Computed values

1. polar orthorhombic (Pca21) HfO2 with Y on 6.25% of the cation sites and compensating vacancies on 1.56% of the O sites, (111) film at -3% biaxial strain, one quasi-random Hf30Y2O63 cell: PBEsol (remark: not checked against measurements) unit-cell dimension a 5.169 Å, unit-cell edge b 4.984 Å, unit-cell edge c 5.039 Å
2. Mg/Si co-doped rocksalt AlN with 16.7% Mg and 16.7% Si on the cation sites, relaxed lattice parameters and positions (zero stress), one Al32Mg8Si8N48 SQS, no configurational averaging: r²SCAN (remark: not checked against measurements) unit-cell dimension a 4.052 Å
3. Pca2₁ Hf0.5Zr0.5O2 with 3.12% Zn on cation sites, compensated by vacancies on 1.56% of O sites, (001)-oriented film at 0% biaxial strain, single Zr16Hf15ZnO63 special quasirandom structure: r²SCAN (remark: not checked against measurements) unit-cell dimension a 5.260 Å, unit-cell edge b 5.049 Å, unit-cell edge c 5.090 Å
4. TiO2 with a rutile-type crystal structure, (100) film strained 25% of the way to the lattice of RhO2, space group Pnnm, the ideal rutile cell's axes: r2SCAN+rVV10 (remark: not checked against measurements) length of lattice vector a 4.574 Å, cell parameter along the b axis 4.556 Å, cell parameter along the c axis 2.984 Å, unit-cell volume per formula unit (V/Z) 31.09 Å^3
5. wz-GaN with Sc on 33.3% of all cation sites, ordered into alternate cation layers along c, no external stress, supercell composition Ga32Sc16N48: HSE06 unit-cell dimension a 3.300 Å, unit-cell edge c 5.235 Å
6. layered hexagonal (held flat) ZnO with Cd on 16.7% of the cation sites, stress-free, one quasi-random Zn40Cd8O48 cell: r²SCAN (remark: not checked against measurements) unit-cell dimension a 3.483 Å, unit-cell edge c 4.552 Å
7. wurtzite AlN alloyed with B at 16.7% of the cation sites, (0001)-oriented film at -1% biaxial strain, single Al40B8N48 special quasirandom structure: PBEsol (remark: not checked against measurements) unit-cell dimension a 2.995 Å, unit-cell edge c 4.878 Å
8. Zr-doped wurtzite Zn0.67Mg0.33O with Zr on 2.08% of cation sites and charge-compensating vacancies on 2.08% of cation sites, relaxed lattice parameters and positions (zero stress), one Zn30Mg16ZrO48 SQS, no configurational averaging: r²SCAN (remark: not checked against measurements) unit-cell dimension a 3.272 Å, unit-cell edge c 5.110 Å